Calculated properties

[GGA-PBEsol] K4IrO4 (I4/m), neutral O vacancy, 36-atom cell, from the pure elements: defect formation energy = 3.56 eV
[GGA-PBEsol] rock-salt scandium nitride (Fm3̄m, no. 225), neutral lithium in an interstitial position (Liᵢ), in the nitrogen-rich limit, using a cell of 32 atoms: defect formation energy = 2.38 eV
[PET-OMat-S (machine-learned potential)] Ca₂NI (R3̄m, no. 166), neutral calcium vacancy defect (Vac_Ca), 28-atom cell, μ_i = μ_i(pure element): defect formation energy = 4.76 eV
[GGA-PBEsol] Ta₅NbN₆ (Pm, no. 6), neutral antisite niobium on the tantalum sublattice (Nb_Ta) (site 4 of 5), 24-atom cell, μ_i = μ_i(pure element): defect formation energy = 0.04 eV
[DFT-LDA] ZrTiS2Se2 (P-3m1), neutral S-on-Se antisite, 24-atom cell, from the pure elements (remark: doubtful: it includes the strain energy of another functional's geometry): defect formation energy = -0.54 eV
[DFT-LDA] Sb3AsSe3 (R3m), neutral As vacancy, 28-atom cell, from the pure elements (remark: doubtful: it includes the strain energy of another functional's geometry): defect formation energy = 1.19 eV
[PBE+D3(BJ)] NbWMo₂S₈ (P1, no. 1), neutral sulfur vacancy defect (Vac_S) (site 6 of 8), 24-atom cell, μ_i = μ_i(pure element) (remark: doubtful: it relaxed to a cell whose proportions differ from the given one's by over 8%): defect formation energy = 3.10 eV
[GGA-PBE] Zr2HfSiO8 (Cmm2), neutral O vacancy (site 2 of 4), 24-atom cell, from the pure elements: defect formation energy = 6.37 eV
[GGA-PBE] lanthanum cuprate (La₂CuO₄) (Cmce, no. 64), neutral lanthanum vacancy defect (Vac_La), 28-atom cell, μ_i = μ_i(pure element): defect formation energy = 8.46 eV
[PET-OMat-S (machine-learned potential)] Si₅C₃Ge₂ (Cm, no. 8), neutral antisite germanium on the silicon sublattice (Ge_Si) (site 3 of 3), 30-atom cell, μ_i = μ_i(pure element): defect formation energy = 0.60 eV
[SevenNet-l3i5 (machine-learned potential)] hexagonal RbMgF3 (P63/mmc), neutral Rb vacancy (site 1 of 2), 30-atom cell, from the pure elements: defect formation energy = 5.41 eV
[SevenNet-l3i5 (machine-learned potential)] GaAlN₂ (P3m1, no. 156), neutral nitrogen vacancy defect (Vac_N) (next to 1 Al and 3 Ga), +0.5% biaxial (0001) strain, 36-atom supercell, elemental reference states: defect formation energy = 4.59 eV
[PBE+D3(BJ)] WMoS₃Se (P3m1, no. 156), neutral sulfur vacancy defect (Vac_S) (site 6 of 6), 36-atom cell, μ_i = μ_i(pure element): defect formation energy = 3.56 eV
[PET-OMat-S (machine-learned potential)] AlGa₃As₄ (Pm3̄m, no. 221), neutral antisite aluminum on the gallium sublattice (Al_Ga), 32-atom cell, μ_i = μ_i(pure element): defect formation energy = -0.36 eV
[DFT-LDA] ZrTiVN₃ (P3m1, no. 156), neutral antisite zirconium on the vanadium sublattice (Zr_V), 24-atom cell, μ_i = μ_i(pure element) (remark: doubtful: it includes the strain energy of another functional's geometry): defect formation energy = -1.70 eV
[PET-OMAD-S (machine-learned potential)] Nb2CAl MAX phase (P63/mmc), neutral Al vacancy, 32-atom cell, from the pure elements: defect formation energy = 2.72 eV
[GGA-PBEsol] Ge₃Si₃N₈ (P6̄, no. 174), neutral hydrogen in an interstitial position (Hᵢ), 28-atom cell, μ_i = μ_i(pure element): defect formation energy = 2.35 eV
[PET-OMat-S (machine-learned potential)] cubic rubidium cadmium fluoride (Pm3̄m, no. 221), neutral cadmium vacancy defect (Vac_Cd), 40-atom cell, μ_i = μ_i(pure element): defect formation energy = 6.66 eV
[GGA-PBE] InAl3As4 (Amm2), neutral As vacancy (next to 4 Al), 32-atom cell, from the pure elements: defect formation energy = 4.28 eV
[DFT-LDA] Ge9Si (Cm), neutral Ge vacancy (site 6 of 9), 30-atom cell, Si-rich (remark: doubtful): defect formation energy = 2.02 eV
[GGA-PBEsol] wurtzite silicon carbide, neutral antisite silicon on the carbon sublattice (Si_C), in the carbon-rich limit, using a cell of 36 atoms (remark: doubtful: it includes the strain energy of another functional's geometry): defect formation energy = 4.57 eV
[GGA-PBEsol] WMo3 (P4/mmm), neutral Mo vacancy (next to 4 Mo and 4 W), 32-atom cell, W-rich: defect formation energy = 3.13 eV
[PET-OMat-S (machine-learned potential)] Zn₂GaAl₃O₈ (P1, no. 1), neutral antisite aluminum on the zinc sublattice (Al_Zn) (site 2 of 2), 28-atom cell, μ_i = μ_i(pure element): defect formation energy = -2.17 eV
[GGA-PBE] ZrSn2S6, neutral Sn vacancy in a sheet, 27-atom cell, from the pure elements (remark: doubtful: it includes the strain energy of another functional's geometry): defect formation energy = 2.98 eV